freestanding HfO2 membrane with (111) faces and 5 cation layers, derived from the polar oIII polymorph (Pca2_1), c as the polar axis, uptake of 1 H2O per surface in a 45 Å² cell
functional: PBEsol on r2SCAN+rVV10 geometries
remark: not checked against measurements
energy of the crystal that it was cut from relative to the bulk monoclinic (P21/c) phase: 60.0 meV per cation

freestanding Hf0.5Zr0.5O2 membrane with (111) faces and 5 cation layers, derived from the polar oIII polymorph (Pca2_1), polar axis along c, alternating Hf/Zr layers, 3 OH⁻ added to the positive face and 3 H⁺ to the negative face per 1×2 cell (91 Å²)
functional: r2SCAN on r2SCAN+rVV10 geometries
remark: not checked against measurements
energy of the crystal that it was cut from relative to the bulk monoclinic (P21/c) phase: 54.6 meV per cation

free-standing ZrO2 slab (parent phase: cubic Fm-3m, orientation: (111), cation layers: 5), double-sided H2O adsorption, 2 per side per 45 Å² cell
functional: PBEsol on r2SCAN+rVV10 geometries
remark: not checked against measurements
energy of the crystal that it was cut from relative to the bulk monoclinic (P21/c) phase: 143.3 meV per cation